Computed values

crystal, symmetry, method, atomic volume [Å3/atom]
Al3 Ba3 Rh2, "Pnma, #62", r2SCAN meta-GGA, 27
C16H20CoMo6N6O22, "P-1, #2", r2SCAN+rVV10, 10
C6 Cs2 Fe1 N6 Zn1, "Fm-3m, #225", r2SCAN meta-GGA, 17
Cs2 Hf1 S2 Se1, "Cmcm, #63", r2SCAN+rVV10, 34
Rh1 Si1 Zr2, "Amm2, #38", r2SCAN meta-GGA, 18
Ba2 Mn1 O6 Zr1, "Fm-3m, #225", r2SCAN+U, 13
Ca2 Ga4 Pd1 Zn3, "P-4m2, #115", r2SCAN meta-GGA, 19
La1 Mn2 O12 Sr3 Ti2, "R-3m, #166", r2SCAN+U, 12